Calculated properties

| Compound | System | Theory | Remark | Minimum adsorbate–substrate bond length d(Cl–Cu) [Å] | Distance from Cl to the farthest surface Cu atom bonded to it [Å] | Height relative to the topmost heavy atom of the surface before adsorption [Å] |
|---|---|---|---|---|---|---|
| bare Cu(111) | Cl atom (bonded to 3 Cu of the surface) of reacted ClF (split into F (on Cu) and Cl (on Cu)), coverage 1.14 per nm² | r2SCAN+rVV10 | other products may be lower | 2.34 | 2.39 | 1.9 |